DFT results

We ran r²SCAN+rVV10 on monoclinic AsTeSe₄ (space group C2/m, No. 12) and found that its DOS at the Fermi level is 0.45 per eV per atom. When monoclinic MgSc₄Y₅ (space group P2/m, No. 10) is calculated with r2SCAN meta-GGA, the DOS at the Fermi level is 0.88 per eV per atom. We ran r2SCAN meta-GGA on orthorhombic Zn₄SrSi₂ (space group Cmmm, No. 65) and found that its DOS at the Fermi level is 0.22 per eV per atom. We ran r2SCAN meta-GGA on Ni3Rh3Pt (space group R-3) and found that its DOS at the Fermi level is 1.14 per eV per atom. When FeRuPtAl (space group F-43m) is calculated with r2SCAN meta-GGA, the DOS at the Fermi level is 0.35 per eV per atom. We ran r2SCAN meta-GGA on monoclinic CoFeP₂ (space group P2₁/m, No. 11) and found that its DOS at the Fermi level is 0.23 per eV per atom. When orthorhombic AuAg₅ (space group Amm2, No. 38) is calculated with r2SCAN meta-GGA, the DOS at the Fermi level is 0.28 per eV per atom. We ran r2SCAN meta-GGA on tetragonal RhTa₂Ti₂ (space group I4/mmm, No. 139) and found that its DOS at the Fermi level is 0.98 per eV per atom. When monoclinic AgRhBa₄ (space group C2/c, No. 15) is calculated with r²SCAN+rVV10, the DOS at the Fermi level is 0.39 per eV per atom. We ran r2SCAN meta-GGA on tetragonal PdMgSc (space group I4mm, No. 107) and found that its DOS at the Fermi level is 0.35 per eV per atom. We ran r2SCAN meta-GGA on Ca2Co3Ir2B4 (space group Fmmm) and found that its DOS at the Fermi level is 0.50 per eV per atom. We ran r2SCAN meta-GGA on orthorhombic Fe₃Y₂ (space group Cmce, No. 64) and found that its DOS at the Fermi level is 0.72 per eV per atom. We ran r2SCAN meta-GGA on Ag3ZnGa2 (space group Pmmn) and found that its DOS at the Fermi level is 0.27 per eV per atom. We ran r2SCAN meta-GGA on tetragonal Au₂Yb (space group I4/mmm, No. 139) and found that its DOS at the Fermi level is 1.49 per eV per atom. We ran r2SCAN meta-GGA on rhombohedral Sn₂Ag₂Mg₂Ba (space group R3̄m, No. 166) and found that its DOS at the Fermi level is 0.28 per eV per atom. We ran r2SCAN meta-GGA on Ca2MgRh4P3 (space group P-4m2) and found that its DOS at the Fermi level is 0.36 per eV per atom.